Calculated properties

[r2SCAN+rVV10] pristine C54 TiSi2(001), surface Ti atom (bonded to 8 Si, and to F of the adsorbate; 0.1 Å above the adsorbate-free surface's top heavy atom) beside intact adsorbed MoF6, adsorption density 0.64 nm⁻² (remark: the thin slab distorts; the surface is metastable, as it has a lower form; partly dissociated, with a bond stretched by over 18%; at best metastable, as a reacted form is lower; a bond of the surface opens): shortest Ti–Si bond = 2.56 angstrom, longest Ti-Si bond distance = 2.96 angstrom, Ti–F bond length to the adsorbate = 2.10 angstrom